Calculated properties

Compound  Space group  System  Method  Remark  Result
polar orthorhombic (Pca21) HfO2 with La on 6.25% of the cation sites and H on 3.12% of the anion sites  -  stress-free, one quasi-random Hf30La2O62H2 cell, uniform polarization reversal with the polar and spacer layers swapping roles  r²SCAN+rVV10  this method missed its lab check; real films switch at far lower fields  intrinsic coercive field from max. dE/dP along the path, forward switching 16.0 MV/cm; Ec (intrinsic, max. path slope, backward) 11.5 MV/cm
GeSe glass  -  reaction Ge-Ge + NH3 → Ge-NH2 + H-Ge of one molecule with one Ge-Ge bond, at one 2.47 Å bond picked as typical, with the attacked Ge bonded to 2 Se and 2 Ge, and the leaving Ge to 2 Se and 2 Ge at angles of 91°, 102° and 151° to the bond, before the molecule comes  r²SCAN+rVV10  a learned potential made the glass  Bader atomic charge Q of the attacked germanium centre 0.53 e; net Bader charge on the departing Ge 0.52 e
an O vacancy near the interface of amorphous HfO2 on monolayer MoS2  -  1.1 Å into the amorphous HfO2 from interface 1, at a site bonded to 2 Hf  HSE06+D3(BJ)  one site in one model; one charge is only metastable; the defect moves or rebonds away from this site; includes a wider rearrangement of the stack; not converged with the cell's size; a lower structure may be missing; this method missed its lab check; includes rebonding  configuration coordinate displacement ΔQ for the +2/0 transition 18.8 amu^½ Å
free-standing wurtzite (P6_3mc) AlN(101̄0) slab with 6 cation layers  -  p(3×2), clean surfaces, 1 Y on Al sites per 92 Å², dopants in the central layers  r²SCAN+rVV10  not checked against measurements  mean Δ bond vector, doped vs undoped, cation layer 1 from the surface, symmetrized over both faces 0.01 Å; mean Δ bond vector, doped vs undoped, cation layer 2 from the surface, symmetrized over both faces 0.03 Å; mean Δ bond vector, doped vs undoped, cation layer 3 from the surface, symmetrized over both faces 0.06 Å
GeSe₂ glass  -  reaction Se-Se + CH3OH → Se-OCH3 + H-Se of one molecule with one Se-Se bond, at one 2.34 Å bond picked as typical, with the attacked Se bonded to 1 Se and 1 Ge, and the leaving Se to 1 Se and 1 Ge at an angle of 98° to the bond, at the transition state  r²SCAN+rVV10  a learned potential made the glass; other bonds change too  imaginary vibrational frequency with the remaining glass atoms frozen 518 cm-1; Se–Se distance between the attacked center and the leaving atom 3.29 Å; distance from the molecule-derived O to the attacked Se site 1.94 Å; internuclear distance r from the transferred H to the O of the attacking molecule 1.29 Å; distance between the leaving Se and the transferred H 1.68 Å
cubic Si  Fd3̄m, cubic  Si-site Be impurity at the 30-degree Shockley partial dislocation, Burgers vector 1/6⟨112⟩, line along ⟨110⟩, glide plane (111), core structure: glide set, with its core atoms paired along the line, one defect per 15.4 Å of line  HSE06 on r²SCAN geometries  the same calculation in r2SCAN missed its lab check  defect–dislocation binding energy at EF = EV + 0.16 eV, positive for attraction 0.87 eV; defect–dislocation binding energy at EF = EV + 1.11 eV, positive for attraction 0.21 eV
4H SiC (0001) slab with one H on every top Si atom  -  recoil ejection of C from the surface, PKA: C, 4 C-Si bonds to the surface, depth 2.10 Å below the highest atom, polar angle 25° from the outward normal, random unblocked azimuth, 0.98 nm² cell, 0 K  r²SCAN  not checked against measurements  ΔE for removal of neutral C to infinity (all atoms frozen) 13.23 eV
reaction Ru(hfac)2(CO)2(g) + 6 N2O(g) → Ru(s) + 5 CF2O(g) + 7 CO(g) + 6 N2(g) + 2 HF(g)  -  hfac: hexafluoroacetylacetonate  ωB97M-V with measured sublimation enthalpies  this method missed its lab check  reaction enthalpy at 298 K -13.79 eV
isolated Co atom on a WSe₂ monolayer under 1.5% in-plane biaxial tensile strain  -  -  rev-vdW-DF2  the same calculation in r2SCAN+rVV10 missed its lab check on metal adatoms; the adatom is metastable, as it's lower once it enters or rearranges the surface  adatom binding energy relative to the free atom (negative = bound) -2.148 eV
amorphous Ta₂O₅ with a surface OH density of 4.7 nm⁻²  -  Cl atom (in AlCl; bonded to Al) of the adsorbed product of the step O-H* + O-AlMeCl* → (O)2AlCl* + CH4 (earlier: AlMe2Cl monomer binds at O-H and loses Me as CH4), adsorbate coverage of 0.79 per nm²  PBEsol ΔSCF on r²SCAN+rVV10 geometries  its lab check passed, but had no case like this; one small patch, and a learned potential made the glass; the surface is metastable, as it has a lower form; the product may have lower forms  Cl 2p3/2 core-level binding energy (CLBE, from the surface's pre-adsorption vacuum level, aligned to one measured peak) 204.19 eV
amorphous HfO₂ on an amorphous In₂O₃ substrate  -  Hf atom (bonded to 6 O at 2.01 to 2.60 Å; 2.4 Å from the defect's centre; 0.6 Å into the amorphous HfO2 from the interface) at an O vacancy (charge +2; at the interface) in a stack  HSE06 ΔSCF  atoms' shifts narrowly missed their lab check; one small model of the interface; includes a wider rearrangement of the stack; the frozen core made Hf's shifts 21% too large in test molecules  EB − ⟨EB⟩ for Hf 4f (average taken inside the amorphous HfO₂ without the defect) 0.41 eV
2H-MoTe2 (P63/mmc) with P on 1.56% of the Te sites (4.1×10²⁰ cm⁻³)  -  bulk layered crystal, periodic array of neutral dopants, at the undoped r2SCAN+rVV10 lattice, no spin-orbit coupling  r²SCAN on r²SCAN+rVV10 geometries  not checked against measurements; its carriers are neither clearly free nor bound; the valence band edge is ill-defined  change in energy with doping of the lowest level split from the top of the valence band, for minority spin -0.174 eV; spectral weight of the lowest minority-spin level formed by the splitting of the top of the valence band 49 %; change in energy with doping of the next-to-lowest level split from the top of the valence band, for minority spin 0.257 eV; spectral weight of the 2nd-lowest sublevel of the split VB edge for minority spin 49 %
oxygen vacancy near the a-HfO₂/a-SiO₂ interface  -  0.8 Å deep in a-SiO₂, measured from interface 1  r²SCAN  one site in one model; a nearby site is lower; a lower state of another sort isn't counted; the same calculation in HSE06 missed its lab check  Et − Ev (+2/0), a-HfO₂ 1.20 eV
bare rutile TiO2(110)  -  ligand transfer O* + Hacnac → O-H* + acnac* (acnac = 4-iminopent-2-en-2-olate), which hands acnac to a top Ti atom (originally bonded to 5 O), 1.15 nm² cell  transition-state theory on r²SCAN+rVV10  not checked against measurements; sensitive to the slab's thickness  log10 of the rate coefficient in s⁻¹ for crossing the activation barrier from the adsorbed state, 150 °C 6.8; log10 of the rate coefficient in s⁻¹ for crossing the activation barrier from the adsorbed state, 250 °C 7.9; log10 of the rate coefficient in s⁻¹ for crossing the activation barrier from the adsorbed state, 350 °C 8.7
rhombohedral LaAlO3  R-3c  Ga on La's site  r²SCAN with HSE06 band edges + a polaron self-interaction correction  r2SCAN misplaces the host's 4f levels; a charge may not be stable; the host's gap may be too narrow; the carriers probably lie mostly on the host's atoms  (1+/0) level relative to the valence band maximum 0.56 eV; donor ionization energy (1+/0) 4.75 eV
ZnTe  F-43m  (111) surface, 21.2 Å slab, with a stepped cut in a cell of 8.65 × 8.65 Å at 60°, on one of the slab's two faces, for the Zn atom 1.41 Å below the outermost atom  r²SCAN  may depend on the slab's thickness  Bader charge 0.61 e; shortest zinc-tellurium distance 2.574 Å
pristine AlN(112̄0)  -  reaction PH3(g) → PH2* + H* (dissociative adsorption; PH2 goes to the Al atom and H to the N atom) at two bonded surface atoms (bare Al and bare N), 1.07 nm² supercell  rev-vdW-DF2//r²SCAN+rVV10  r2SCAN+rVV10 missed its lab check on barriers  activation energy from the adsorbed state 1.16 eV; barrier height measured from the separated reactants 0.19 eV; ΔE‡_rev 1.43 eV
a-In–Ga–Zn–O with cation ratio In:Ga:Zn = 1:1:4  -  Zn atom (bonded to 4 O; 3.93 Å from the defect) at an O vacancy (charge +2; the missing O was bonded to 1 In and 2 Zn; nearest metals Zn at 1.9 Å, Zn at 2.2 Å, Zn at 2.6 Å, In at 3.0 Å and In at 3.4 Å)  HSE06 on r²SCAN geometries  such values missed their lab check; a learned potential made the glass  ⁶⁷Zn quadrupole coupling C_Q (eQV_zz/h) -14.3 MHz
zinc-blende SiGe  F4̄3m, cubic  Cr_{Si} center, an ordered alloy, charge -1, spin 3/2, about C3v symmetry, nucleus: Si with 4 Ge at 2.37 to 2.41 Å, 3.87 Å from the atom with the most spin, mean of 3 alike  HSE  may be spin-contaminated  integrated spin magnetization in the atom's Voronoi volume -0.003 electrons; s contribution to the site's PAW-sphere spin magnetisation 0.001 electrons; net p-electron spin within the atom's projector augmented-wave sphere -0.004 electrons
the reaction HI* → H* + I* on Co/Si-terminated CoSi2(110)  -  -  optB88-vdW//rev-vdW-DF2  not checked against measurements  ΔEr (each adsorbed species calculated separately) -1.17 eV
monoclinic P21/c HfO₂ co-doped with Sc (12.5%) and W (6.25%) on the cation sublattice  -  stress-free, Hf₂₆Sc₄W₂O₆₄ SQS supercell, one configuration  HSE  not checked against measurements  min(apc, bpc, cpc) 5.109 Å; second-longest pseudocubic lattice parameter 5.155 Å; maximum pseudocubic lattice parameter 5.289 Å
interfacial Cl at coincident Ru(0001)/TaN(0001) (WC type, Ta-terminated)  -  one solute atom per 1.01 nm², with TaN strained 2.2% and 2.2% to fit a 16:13 surface-cell match at 13.9° rotation  RPBE  not checked against measurements; an idealized interface, with no sites tried inside the TaN  min E_seg vs. substitutional solute in bulk Ru (E_seg < 0: segregation favored) -1.21 eV
SiH3CH3 adsorbed on Si-terminated TaSi2(10-12) precovered with 6.5 I per nm²  -  1.53 nm² cell  rev-vdW-DF2  a rough estimate, and no saddle; the path's top lies elsewhere  E_pen through the adlayer (relative to the gas phase) 1.26 eV
sphalerite-type CdTe  -  Ru_{Cd} center, M_tot = 4 μ_B at q = 0, M_tot = 3 μ_B at q = -1  HISS  -  configuration coordinate displacement ΔQ for the 0/-1 transition 2.21 amu^½ Å; peak atomic displacement for the 0/-1 charge-state pair 0.05 Å